First-principles data

With r²SCAN, we obtain for V₂Nb₄Si₅ in Ibam an electrical resistivity of a square nanowire 8 nm wide at 300 K (r2SCAN) of 70.9 μΩ-cm.